DFT results

r2SCAN meta-GGA predicts that a C dangling bond (backed by three Si) with added H near the interface of nitrided SiO2 on 4H-SiC(11-20) (0.8 Å into the 4H-SiC from interface 1) (remark: one site in one model; a lower structure may be missing; the same calculation in HSE06 missed its lab check) has a binding energy (bound if positive) versus interstitial H at a depth of 6.8 Å in 4H-SiC, Fermi energy at the VBM of 4H-SiC of 3.17 eV, an energy to release H into an interstitial site 6.8 Å into 4H-SiC, Fermi level mid-gap in 4H-SiC of 4.39 eV and a binding energy (positive if bound) relative to interstitial H 6.8 Å into the 4H-SiC, Fermi level at the CBM of 4H-SiC of 1.96 eV.